Task: estimate the GGA-PBEsol result for hexagonal PuAu5 (space group P6/mmm, hexagonal).
Answer: formation energy per atom -0.3 eV per atom

Q: What does r²SCAN give for Nb9S8 (space group P1)?
A: The formation energy per atom is -1.1 eV per atom.

Q: What does GGA-PBEsol give for rhombohedral Ga2B3NP4 (space group R3m, rhombohedral)?
A: The formation energy per atom is 0.0 eV per atom.

Q: What does HSE give for monoclinic SrPb5Te6 (space group C2/m, monoclinic)?
A: The formation energy per atom is -0.7 eV per atom.

Q: What does LAK give for hexagonal Cu2Sn (space group P63/mmc, hexagonal) (remark: doubtful: it includes the strain energy of another functional's geometry)?
A: The formation energy per atom is 0.3 eV per atom.

Task: estimate the r²SCAN result for trigonal ZrGe2O6 (space group P-31m, trigonal).
Answer: formation energy per atom -2.5 eV per atom

Task: estimate the LAK result for hexagonal TiMoN2 (space group P63/mmc, hexagonal) (remark: doubtful: it includes the strain energy of another functional's geometry).
Answer: formation energy per atom -1.0 eV per atom

Q: What does GGA-PBEsol give for trigonal Hg2MgTe3 (space group P-3m1, trigonal)?
A: The formation energy per atom is -0.3 eV per atom.

Task: estimate the r2SCAN+D3(BJ) result for orthorhombic SbS3 (space group Cmcm, orthorhombic).
Answer: formation energy per atom -0.1 eV per atom

Task: estimate the GGA-PBEsol result for tetragonal Sc3HfAg4 (space group I4/mmm, tetragonal) (ordered I4/mmm structure with 50% unlike-atom pairs).
Answer: formation energy per atom -0.2 eV per atom

Task: estimate the GGA-PBEsol result for rhombohedral Al7PAs2Sb4 (space group R3m, rhombohedral).
Answer: formation energy per atom -0.2 eV per atom

Task: estimate the r²SCAN result for HgZn3S2Se2 (space group R3m).
Answer: formation energy per atom -0.7 eV per atom